Simulation summary

RbGdS<sub>2</sub> (R-3m), (11-20) slab, slab thickness = 8.1 Å
functional: PBEsol
ionization energy: 4.38 eV